Computed values

Pd4AuIn (C2/m), (010) surface, 3.9 Å film by HSE06 -> work function φ 4.7 eV
Cu2VS4, Cl on the S site in a sheet, 1 in every 16 substituted by HSE06 -> work function φ 6.2 eV
BaPdIn (C2/m), (110) surface, 8.8 Å film by PBEsol -> work function φ 3.5 eV
monoclinic Au4Cu2Zn3 (C2/m, no. 12), (001) face, d_slab = 5.9 Å by r²SCAN -> work function φ 4.7 eV
tetragonal PtNi3 (I4/mmm, no. 139), (100) face, d_slab = 9.0 Å by HSEsol (remark: doubtful: the cells may be in different spin or electronic states, so their differences needn't come from the stated change) -> work function φ 4.6 eV
orthorhombic VW (Cmmm, no. 65), (100) face, d_slab = 4.6 Å by PBEsol -> work function φ 4.0 eV
rhombohedral TiW3 (R-3m, no. 166), (0001) face, d_slab = 3.7 Å by PBEsol -> work function φ 3.7 eV
tetragonal Nb8W (I4/mmm, no. 139), (110) face, d_slab = 20.8 Å by r²SCAN+SOC -> work function φ 4.6 eV
tetragonal Y2Zn2Al (P4/mbm, no. 127), (100) face, d_slab = 6.9 Å by HSE06 -> work function φ 2.9 eV
Ir4Zn5 (I4/mmm), (110) surface, 11.2 Å film by HSEsol -> work function φ 5.1 eV
tetragonal RuAl2 (I4/mmm, no. 139), (001) face, d_slab = 12.6 Å by r²SCAN -> work function φ 2.9 eV
Au3Ag4, (001) film, thickness of about 12 Å, with substitution of the outermost Ag by Pd by HSE06 (remark: doubtful) -> work function φ 4.8 eV